First-principles data

At the RPBE//rev-vdW-DF2 level, SiH$_{2}$CH$_{3}$ adsorbed on the Mo (110) facet (remark: the same calculation in rev-vdW-DF2 missed its lab check) shows a ΔE$_{form}$ with CH$_{4}$, SiH$_{4}$ and H$_{2}$ gases as the energy reference of -1.31 eV.

At the RPBE//rev-vdW-DF2 level, RuI$_{2}$ adsorbed on the Ru (0001) facet (remark: the same calculation in rev-vdW-DF2 missed its lab check) shows a formation energy E$_{f}$ with respect to solid ruthenium and gaseous HI and H$_{2}$ of -2.10 eV.

According to DD-PBE0, a water molecule taken up intact or as two OH groups by a loosely packed amorphous InGaZnO$_{4}$ network of density 5.53 g/cm³ (at a site beside a void where it rests at charge 0 as two hydroxyls, with O bonded to Ga at 1.97 Å, In at 2.15 Å, and O bonded to Ga at 1.93 Å, In at 2.16 Å, Fermi level at the conduction band minimum, against water vapour) (remark: a learned potential made the glass; not checked against measurements, and a related check on crystals missed; without dispersion; one site in one model) has a formation energy in charge state 0 of -0.68 eV.

According to RPBE//rev-vdW-DF2, RhO(CH$_{2}$CHCHCH$_{2}$) adsorbed on the Rh (111) facet (remark: the same calculation in rev-vdW-DF2 missed its lab check) has a formation energy relative to Rh(s), CH$_{4}$(g), H$_{2}$O(g) and H$_{2}$(g) of 6.02 eV.